First-principles data

| crystal | space group | system | expt. | method | remark | result |
|---|---|---|---|---|---|---|
| KLi2Sb | - | (010) film, about 14 Å thick (on the ordered crystal's own axes), with Na for the outermost Li | - | r2SCAN | - | calculated energy gap 0.75 eV |
| K2AgAuS2 | C2/m | - | - | HSE06 | - | calculated energy gap 3.03 eV |
| SrCo2O3 | Cmmm | - | - | LDA | - | net magnetic moment μ 0.56 Bohr magnetons per atom |
| ReTe2 | Pa-3 | (001) surface, 13.1 Å film | - | PET-OMat-S (machine-learned potential) | - | surface energy per unit area 0.41 J/m2 |
| Cu3AgGe2S6 | P1 | - | - | r2SCAN | - | calculated energy gap 0.43 eV |
| lanthanum dibromide | - | point defect Se(Br) in a sheet, 1 of 24 replaced | - | PBEsol | doubtful | E_vac − E_F 4.07 eV |
| HgTeCl | P-1 | isolated sheet, 3 layers thick | - | rVV10 | - | electron affinity 4.90 eV |
| Ti2NbAl3 | Cmmm | neutral point defect Al(Nb), 36 atoms/cell | - | PBEsol | - | density of states within about 0.4 eV of the Fermi energy 0.668 states/eV per atom |
| Ni8In2Bi | P4/mmm | point defect Co(Ni) (site 2 of 3), 1 of 32 replaced | - | r2SCAN | - | density of states within about 0.4 eV of the Fermi energy 0.746 states/eV per atom; spin polarization near the Fermi level -24.58 %; total spin moment per cell 5.039 Bohr magnetons |
| Ta3W2Mo(110) surface | P4/mmm | film thickness 4.5 Å | - | r2SCAN | - | surface energy per unit area 3.03 J/m2 |
| ScTlGeBr6 | P312 | - | - | r2SCAN+D3(BJ)-ATM+SOC | doubtful: it includes the strain energy of another functional's geometry | formation energy from the elements -1.43 eV/atom |
| Au3Ag2 | P4/m | neutral Ag interstitial, 30-atom cell | - | HSE06 | - | density of states within about 0.4 eV of the Fermi energy 0.223 states/eV per atom |
| MoInO4(010) surface | Cmmm | film thickness 13.6 Å | - | GAM | - | largest atomic spin magnetic moment 0.979 Bohr magnetons |
| M'-type ytterbium tantalate(010) surface | - | film thickness 10.7 Å | - | PBEsol | 4f levels left out | ionization energy 7.79 eV |
| platinum digermanide | - | thin (110)-oriented layer, thickness ≈ 11 Å, Ir substituted for the outermost Pt | - | rev-vdW-DF2 | - | calculated energy gap 0.00 eV |
| ZrNi5Al4 | P4/mmm | - | - | r2SCAN | - | formation energy from the elements -0.61 eV/atom |
| AlAsSiS | P3m1 | isolated sheet, layer number N = 1 | - | PET-MAD-S 1.6+D3(BJ) (machine-learned potential) | - | formation energy from the elements -0.54 eV/atom |
| Nb4AuAlC2(11-20) surface | P-6m2 | film thickness 6.2 Å | - | r2SCAN | - | calculated energy gap 0.00 eV |
| NbMnPd14 | P4/mmm | neutral Pd vacancy (site 2 of 5), 32-atom cell | - | r2SCAN | - | mean radial shift ⟨Δr⟩ of the defect's first neighbours (negative if inward) -0.018 Å; maximum change in position of a host atom 0.031 Å |
| Sn4Bi2P | R-3m | neutral point defect Va(Sn) (3-fold site), 28 atoms/cell | - | HSE06 | - | density of states within about 0.4 eV of the Fermi energy 0.422 states/eV per atom |
| HfAuZn4 | P6/mmm | (11-20) surface, 8.6 Å film | - | r2SCAN | - | density of states within about 0.2 eV of the Fermi energy 0.439 states/eV per atom |
| HfTi7C2N2 | Pmm2 | Si substituting for C (site 2 of 2), 1 in 8 | - | r2SCAN | - | density of states within about 0.4 eV of the Fermi energy 0.531 states/eV per atom |
| Y2ZnAl | P4/mmm | neutral point defect Y(Al), 32-site supercell, all Δμ = 0 relative to the elemental phases | - | vdW-DF2 | doubtful: it includes the strain energy of another functional's geometry | ΔE_f 2.24 eV |
| lithium oxide | P4_2/mnm | - | Li2O (anti-fluorite, Fm-3m): formation enthalpy -142.6 kcal/mol, or -2.061 eV/atom (298 K) | LDA | doubtful: it includes the strain energy of another functional's geometry | formation energy from the elements -1.96 eV/atom |
| Ni4Al | Imma | - | - | optPBE-vdW | - | density of states within about 0.2 eV of the Fermi energy 1.068 states/eV per atom; spin polarization near the Fermi level -17.04 %; largest atomic spin magnetic moment 0.136 Bohr magnetons |
| Bi3Te2Se2(110) surface | C2/m | film thickness 12.5 Å | - | HSE06 | doubtful: it includes the strain energy of another functional's geometry | surface energy per unit area 0.23 J/m2 |
| Au3Ge2 | P-1 | - | - | BEEF-vdW | doubtful: it includes the strain energy of another functional's geometry | formation energy from the elements 0.14 eV/atom |
| W2B3 | Imm2 | - | - | HISS | - | density of states within about 0.2 eV of the Fermi energy 0.205 states/eV per atom |
| WMoSSe3 | P2_1/m | isolated sheet, layer number N = 1 | - | r2SCAN+D3(BJ) | doubtful | electron affinity 4.03 eV |
| La3Co(001) surface | Pnma | film thickness 16.2 Å | - | AM05 | doubtful: it includes the strain energy of another functional's geometry | surface energy per unit area 1.12 J/m2 |
| yavapaiite-type BaZrP2O8 | - | point defect S(O) (site 2 of 3), 1 of 32 replaced | - | PBEsol | - | calculated maximum gap around the Fermi energy 3.700 eV; calculated ε(lowest unoccupied) − ε(highest occupied) 3.700 eV |
| Ti5NbCo6(010) surface | Immm | film thickness 9.7 Å | - | MACE-MPA-0 (machine-learned potential) | - | surface energy per unit area 2.52 J/m2 |